{"compound": "monoclinic K₂Ti₂O₅ (potassium dititanate)", "space_group": "#12", "method": "hybrid DFT (HSE06)", "shortest interatomic distance d_min [angstrom]": 1.700}